Computed values

Calculations on monolayer WSSe (Se side down)/Co(0001) with r2SCAN+rVV10 with HSE06 band edges (remark: this method failed a lab check: a barrier's change between two contacts, against spectra) yield an electron barrier of 0.881 eV and a hole barrier of 1.049 eV.
Calculations on CuZn(110) on Pt-ended PtCoO2(0001) (delafossite structure) with r2SCAN+rVV10 yield a spacing of 2.12 Å.
Calculations on Zn3V on top of a-SiO2 with r2SCAN with HSE06 band edges (remark: a learned potential made the glass; doubtful) yield a hole barrier of 5.206 eV.
With HSE06 + SOC, we obtain for the Ga0.9375In0.0625N/Ga0.875Al0.125N heterojunction on GaN(10−10) (remark: this method failed a lab check: barrier for holes) a hole barrier from the first layer into the second of 0.146 eV.
With r2SCAN meta-GGA, we obtain for a film of Lu3Si5 on Si(001), with segregated In an interface energy of 0.88 J/m².
Calculations on the InP0.625As0.375/InAs heterojunction on InAs(001) with HSE06 + SOC yield an electron barrier from the first layer into the second of -0.286 eV, a hole barrier from the first layer into the second of -0.142 eV, a computed first layer's gap of 0.728 eV and a computed second layer's gap of 0.300 eV.
With r2SCAN with HSE06 band edges, we obtain for Sn3Pt on amorphous SiO2 (remark: a learned potential made the glass; doubtful) a hole barrier of 4.966 eV.
Calculations on the W0.5Mo0.5Se2/MgAl2Se4 vdW heterojunction with r2SCAN+rVV10 with HSE06 band edges (remark: this method failed a lab check: barrier for holes) yield a hole barrier from the lower sheet into the upper of 0.034 eV.
Calculations on P-4m2 Si3Ge(112) [diamond structure (110)] on P-4m2 AlGaAs2(112) [zincblende (110)] with r2SCAN+rVV10 with dielectric-dependent hybrid r2SCAN band edges (remark: not checked against measurements) yield a valence offset (film less substrate) of 0.44 eV and a conduction offset (film less substrate) of -0.61 eV.
With HSE06 hybrid DFT, we obtain for Be substituting for Ga at the Au(001)/GaAs(001) interface (2D concentration of 1.56×10¹⁴ atoms per cm²) (remark: a nearly equal site gives another shift; a coarse k-mesh; an idealized interface; the same calculation in r2SCAN failed its lab check on Si and Ge) a shift of the electron barrier (doped less clean) of 0.35 eV.
Calculations on a-Ta0.7Ti0.3O2.35/monolayer MoS2 with r2SCAN with hybrid band edges (remark: a learned potential made the glass; this method failed its lab check) yield an electron barrier of 0.908 eV and a hole barrier of 2.202 eV.
With r2SCAN+rVV10 with HSE06 band edges, we obtain for a film of cubic GaP(110) on tetragonal SnO2(110) a valence offset (film less substrate) of 2.48 eV and a conduction offset (film less substrate) of 1.84 eV.